Compound & Symmetry & Case & Method & ΔM$_{tot}$ of the cell on adding one Cl atom [Bohr magnetons] \\
\hline
Sr2GeO4 & Pna21 & interstitial Cl & r2SCAN & 1 \\
V3N2 & R-3c & interstitial Cl & r2SCAN & 0.12 \\
PZT 50/50 & P4mm & interstitial chlorine (Cl$_{i}$) & r2SCAN & 1 \\
Nb$_{5}$Ge & Cmmm & interstitial chlorine (Cl$_{i}$) & r2SCAN & 0.00 \\
Hf$_{2}$Al$_{4}$C$_{5}$ & R$\bar{3}$m & interstitial chlorine (Cl$_{i}$) & r2SCAN & 0.00 \\
Zr$_{2}$TiN$_{2}$ & C2/m & interstitial chlorine (Cl$_{i}$) & r2SCAN & 0.00 \\
Ti5VC6 & C2/m & interstitial Cl & r2SCAN & 0.00 \\
Hf$_{5}$CN$_{4}$ & R$\bar{3}$m & interstitial chlorine (Cl$_{i}$) & r2SCAN & 0.00 \\
Zr5Al3N & P63/mcm & interstitial Cl & r2SCAN & 0.00 \\
Sr$_{2}$Fe$_{2}$OSe$_{2}$F$_{2}$ & I4/mmm & interstitial chlorine (Cl$_{i}$) & r2SCAN & 1 \\
Y$_{2}$HfN$_{3}$ & Immm & interstitial chlorine (Cl$_{i}$) & r2SCAN & 0.00 \\